When near-interface Si_C in SiO2/4H-SiC (polar faces) (3.0 Å into 4H-SiC from interface 2 (C face, (000-1), 4H-SiC/SiO2), site bonded to 4 Si) is calculated with TASK (remark: one site in one model; one charge is only metastable; includes a wider rearrangement of the stack; the same calculation in HSE06 missed its lab check), the defect level (+2/+1) above E_V of 4H-SiC is -0.35 eV.